DFT results

LDA predicts that wurtzite AlN doped with 25% Yb on the cation sites (zero external stress, single Al$_{36}$Yb$_{12}$N$_{48}$ SQS cell, concerted ferroelectric switching via layered hexagonal geometry) (remark: the same calculation in r2SCAN+rVV10 missed its lab check; real films switch at far lower fields) has an E$_c$ (intrinsic, max. path slope, forward) of 20.6 MV/cm and an intrinsic E$_c$ from the steepest slope of the path (backward) of 19.0 MV/cm.
PBEsol gives Ta$_4$AlC$_3$ (P6$_3$/mmc) (r2SCAN-optimized geometry) a ρλ along the a axis at constant λ of 16.2 ×10⁻¹⁶ Ω m², a ρ₀λ product along c (constant mean free path approximation) of 23.2 ×10⁻¹⁶ Ω m² and a ρλ (constant λ, from direction-averaged σ) of 18.0 ×10⁻¹⁶ Ω m².